Computed values

calcium titanium sulfide [P1, #1] was studied in hybrid DFT (HSE06), where its calculated min. direct gap equals 1.82 eV and its calculated E_g^SOC equals 1.74 eV. BaMg₃Cu [Pm3̄m, #221] was studied in DFT (r2SCAN), where its reflectance at 450 nm equals 59 %, its reflectance at 550 nm equals 55 %, its reflectance at 633 nm equals 56 % and its reflectance at 650 nm equals 55 %. Within DFT (r2SCAN), AgZn₂ [C2/m, #12] is found to have a dip position in the reflection spectrum of 540 nm and a dip reflectivity R_dip of 63 %. Within hybrid DFT (HSE06), PtNb₈Se₂₀ [C2/m, #12] is found to have a calculated bandgap energy of 0.00 eV. Mn₂Ti₃W(PO₄)₆ [R3, #146] was studied in r²SCAN+U, where its Pugh ratio (K/G) equals 2.36, its compressional wave velocity equals 7.42 km s⁻¹, its transverse wave speed c_T equals 3.86 km s⁻¹, its average sound velocity equals 4.32 km s⁻¹, its Θ_D equals 552 K and its κ_ph,min equals 1.6 W/m-K. FeTaSe₃ [Cmc2₁, #36] was studied in r²SCAN+rVV10, where its iron 3d occupation number per atom equals 6.5, its E_F-referenced center of mass of the occupied Fe 3d partial DOS equals -2.78 eV, its tantalum 5d occupation number per atom equals 3.9, its selenium 4p occupation number per atom equals 4.5 and its E_F-referenced center of mass of the occupied Se 4p partial DOS equals -3.33 eV. Within DFT (r2SCAN), RhCu2Zn3 [Cmmm] is found to have a Re ε_r at 633 nm wavelength of -12 and an optical dielectric constant (imaginary part, 633 nm) of 13. Within DFT (r2SCAN), La2CuTiO6 [P21/c] (remark: elastically unstable) is found to have a ρ_calc of 6.54 g cm⁻³. K₂AuTlO [P2₁/m, #11] was studied in r²SCAN+rVV10, where its EFG tensor eigenvalue V_zz for Tl equals -58.0 ×10²¹ V/m², its asymmetry parameter of the electric field gradient at Tl equals 0.15, its EFG tensor eigenvalue V_zz for O equals 5.01 ×10²¹ V/m², its asymmetry parameter of the electric field gradient at O equals 0.10, its magnitude of e²qQ/h at the O site equals 3.10 MHz and its highest NQR transition frequency for O equals 0.929 MHz. Within r²SCAN+rVV10, C₁₁H₁₆O₆ [P2₁, #4] is found to have an average QTAIM atomic volume of C of 8.2 Å3, an average QTAIM atomic volume of H of 6.0 Å3 and an average QTAIM atomic volume of O of 15.5 Å3. WS₈Cl₆ [P1̄, #2] was studied in r²SCAN+rVV10, where its conduction-band density-of-states effective mass equals 14 m_0, its N_c at room temperature equals 1.4e+21 per cm³, its energy separation to the next conduction band equals 0.00 eV, its effective mass of a hole (m*_h) equals 6.9 m_0, its m_h* (DOS) equals 4.6 m_0 and its VB effective density of states at room temperature equals 2.5e+20 per cm³. Within DFT (r2SCAN), Sc₂Mg₂Zn [I4/mmm, #139] (remark: metallic, and in good metals electrons carry most of the heat) is found to have a Pugh ratio (K/G) of 1.74, a compressional wave velocity of 5.56 km s⁻¹, a transverse wave speed c_T of 3.17 km s⁻¹, an average sound velocity of 3.53 km s⁻¹, a Θ_D of 379 K and a κ_ph,min of 0.86 W/m-K. Within r²SCAN+U, MgMn₅O₈ [I4̄m2, #119] is found to have a bulk modulus K of 143 GPa. Within r²SCAN+rVV10, Sr₂ZnHfSe₅ [Cmc2₁, #36] is found to have a m*_h,∥c of 0.59 m_0, a hole effective mass along [100] of 0.85 m_0 and an effective hole mass parallel to b of 1.2 m_0. Within GW (G0W0@r²SCAN), SnP₂Se₃S₃ [R3, #146] is found to have a calculated min. direct gap of 1.90 eV, a Z_VBM of 0.74, a renormalisation factor Z at the conduction-band minimum of 0.77, a calculated E_g^SOC of 1.72 eV and a calculated minimum direct band gap with spin-orbit coupling of 1.81 eV. Within r²SCAN+rVV10, C11H6F5NO2 [P-1] is found to have a carbon 2p occupation number per atom of 2.4, a DOS-weighted average of E − E_VBM over occupied C 2p states of -5.32 eV, a hydrogen 1s occupation number per atom of 0.6, a DOS-weighted average of E − E_VBM over occupied H 1s states of -6.10 eV, an oxygen 2p occupation number per atom of 4.6 and a DOS-weighted average of E − E_VBM over occupied O 2p states of -4.28 eV.